Formula  Space group  Case  Theory  Remark  Result
InGaAs2  -  O migration by the interstitial mechanism, ordered zinc-blende, charge 0  r²SCAN  -  migration barrier (within the (0 0 1) plane) 1.51 eV
Ca2Pt3O8  R-3m  Ca on Pt's site  HSE  further charges may be stable  transition level above valence band (-1/-2) 1.00 eV; transition level below conduction band (-1/-2) 1.91 eV
CdBeTe2  I-42d  F on Te's site, in the growth that favours it most  r²SCAN+rVV10 with HSE06 band edges  -  formation energy with Fermi level in mid gap 2.15 eV
Nb₃Si(101) slab  I-4, no. 82  Nb-terminated, with Nb and Si beneath and, on the other side, Nb-terminated, with Si beneath  r²SCAN  -  mean surface energy 2.42 J/m²; mean tensile surface stress averaged over directions 1.7 N/m
FeCrF5  P-1  (1-13) surface, ending in F over FeCrF3, from the bulk band edges  r²SCAN+U  -  ionization potential 6.3 eV
tetragonal rutile tin dioxide  -  nearest-neighbor Ga_Sn–Nb_Sn pair  PBE0  -  binding energy (positive if they attract) (Ga_Sn(0) + Nb_Sn(+1) → Ga_Sn–Nb_Sn(+1)) 0.23 eV; binding energy (positive if they attract) (Ga_Sn(-1) + Nb_Sn(+1) → Ga_Sn–Nb_Sn(0)) 0.57 eV
Cs₂B₁₂Br₁₂  R-3, no. 148  -  r²SCAN+rVV10  -  exfoliation energy 7.8 meV/Å²; exfoliation energy 25 meV/atom; layer ionisation energy 6.68 eV; layer electron affinity 3.10 eV; layer thickness between outermost nuclei 5.82 Å
Zr₀.₉₇₅Si₀.₀₂₅O₂  P2₁/c, no. 14  disordered solid solution  HSE  -  gaps to the conduction edge at other points (near k = (0.45, 0, 0.14)) 5.26 eV
LiTlNd₂Mo₄O₁₆  C2/c, no. 15  N_O, 8f site at (0.15, 0.17, 0.04), most favorable growth conditions for the defect  r²SCAN with HSE06 band edges  -  formation energy with Fermi level in mid gap 2.28 eV
Ca₂AlTaO₆(010) slab  P2₁/c, no. 14  terminated by 2 O, with Ca beneath, from the bulk band edges  r²SCAN  -  electron affinity 2.4 eV
L12 Ni3Ge  Pm-3m  (110) surface, ending in half a plane of Ni over NiGe  r²SCAN  -  tensile surface stress averaged over directions 1.8 N/m
HfO2  Pca21  Ta on Hf's site next to Y on Hf's site  HSE  some electrons of Ta_Hf–Y_Hf(-5) may be the host's own; Ta_Hf–Y_Hf(-5) may not be converged  net spin moment (charge -5) 1 μB
Ag₂PSe₃ (silver hexaselenohypodiphosphate)  P2₁2₁2₁, no. 19  N_Se, on the 4a site, fractional coordinates 0.24, 0.2, 0.79  r²SCAN with HSE06 band edges  further charges may be stable  unpaired electrons (charge 0) 1; unpaired electrons (charge -1) 0.00
delafossite silver indium oxide  -  Ag_In  HSE  -  transition level above valence band (0/-1) 1.04 eV; transition level below conduction band (0/-1) 0.58 eV
BiSe₂ (bismuth diselenide)  C2/m, no. 12  (31-2) facet, Se-terminated, with Se, Se and Bi beneath, from the bulk band edges  r²SCAN+rVV10  -  electron affinity 4.2 eV
NaInSnS₄  I-4, no. 82  self-localized hole  r²SCAN+rVV10  -  trapping energy 0.33 eV; level above valence band 1.01 eV; distortion energy 0.68 eV; hopping barrier 0.14 eV
CaCu2S2  P-3m1  F on S's site  HSE  -  transition level above valence band (+1/-1) 1.74 eV; transition level below conduction band (+1/-1) 0.68 eV
B31 rhodium germanide(101) slab  -  Ge-terminated, with Ge and 2 Rh beneath  r²SCAN  -  work function 4.9 eV
Co₈Ge(100) slab  I4/mmm, no. 139  Co-terminated, with 2 Co beneath  r²SCAN  -  work function 4.6 eV
Cu₂HgSiTe₂Se₂  C2, no. 5  Va_Te, at the allowed chemical potentials that minimize its formation energy  r²SCAN+rVV10 with HSE06 band edges  -  formation energy with Fermi level in mid gap 1.47 eV
Al2S3  I41/amd  Tm on Al's site, site 16h at 0 0.02 0.67, in the growth that favours it most  r²SCAN with HSE06 band edges  -  formation energy with Fermi level in mid gap 0.81 eV
BaTi₄O₉ (barium tetratitanate)  Pmmn, no. 59  N_O, 4e (0.25, 0.6, 0.94)  r²SCAN with HSE06 band edges  -  unpaired electrons (charge +2) 1; unpaired electrons (charge +1) 0.00; unpaired electrons (charge -1) 0.00
ZnO (zinc oxide)  -  migration of the Ga_Zn–Va_Zn pair, wurtzite, q = -1  r²SCAN  this method missed its lab check  migration barrier (within the (0 0 1) plane) 1.45 eV
h-boron nitride  -  nearest-neighbor Al_B–Va_N pair  HSE  -  binding energy (positive if they attract) (Fermi level at the valence band's top) 2.50 eV; binding energy (positive if they attract) (Fermi level at mid-gap) 2.53 eV; binding energy (positive if they attract) (between neutral defects) 3.10 eV